Calculations on Fe<sub>3</sub>C (triiron carbide) (P6<sub>3</sub>22) (-1.5% biaxial strain in the (0001) plane) with PBEsol yield a strain component in the direction normal to (0001) of 1.378 %.